Computed values

[DFT (PBE)] tetragonal Al4Ag3Ti7 (P4mm, No. 99), keeping the Ti7Cu3Al4 lattice: ⟨dNN⟩ = 2.758 Å, Ag-site bond length averaged over the 12 nearest neighbours = 2.825 Å